Simulation summary

At the r2SCAN+U level, Pb2NiNpO8 [Cmmm] shows a formation energy of -1.66 eV per atom.